Computed values

A (100)-oriented surface of PtY2 (Pnma) (Y-terminated, with Y and Pt beneath) was studied in r²SCAN, where its work function equals 2.73 eV.